First-principles data

r2SCAN gives Na7O2Cl3 in I4/mmm a ρ_calc of 2.20 g/cm3, an energy relative to the most stable decomposition products of 19 meV/atom and a cohesion energy of 3.14 eV/atom.

HSE06 predicts that PbKF3 in R3c has a calculated min. direct gap of 5.72 eV.